{"compound": "Sn3Ge7Si2", "space_group": "Cm", "system": "neutral Ge vacancy (site 2 of 7), 36-atom cell, from the pure elements", "method": "HSE06", "remark": "doubtful: it includes the strain energy of another functional's geometry", "formation energy [eV]": 2.1}
{"compound": "RbCa2Cl5", "space_group": "Immm", "system": "(100) surface, 8.4 Å film", "method": "r2SCAN", "specific surface energy [J/m²]": 0.3}
{"compound": "CaGeIn", "space_group": "P63/mmc, #194", "system": "Ba incorporated on the Ca sublattice (next to 6 Ge), 1/12 substitution", "method": "PBEsol", "energy of substitution [eV]": -0.2}
{"compound": "CsInBiH", "space_group": "P3m1", "system": "(11-20) surface, 7.1 Å film", "method": "MVS", "conduction band minimum below the vacuum level [eV]": 2.4}
{"compound": "AlGeMn4", "space_group": "Pmc21, #26", "system": "neutral Ge-on-Mn antisite defect (next to 3 Al, 2 Ge and 7 Mn), supercell size: 24 atoms", "method": "optB86b-vdW", "density of states within about 0.4 eV of the Fermi energy [states/eV per atom]": 0.916, "spin polarization P close to the Fermi level [%]": -7.16, "total magnetization of the cell [Bohr magnetons]": 36.6, "largest on-site spin moment [Bohr magnetons]": 2.806}
{"compound": "CoFe2Ni2 (10-11) surface", "space_group": "R-3m, #166", "system": "8.5-Å-thick slab", "method": "LDA (VWN)", "theoretical energy gap [eV]": 0.0}
{"compound": "rutile GeO2", "space_group": "P42/mnm, #136", "system": "B incorporated on the Ge sublattice, dopant: B, 6.25%", "method": "r2SCAN", "total magnetization of the cell [Bohr magnetons]": 1, "largest on-site spin moment [Bohr magnetons]": 0.228}
{"compound": "GaMnPd2 (100) surface", "space_group": "I4/mmm, #139", "system": "7.9-Å-thick slab", "method": "vdW-DF2", "density of states within about 0.2 eV of the Fermi energy [states/eV per atom]": 0.590, "largest on-site spin moment [Bohr magnetons]": 4.005}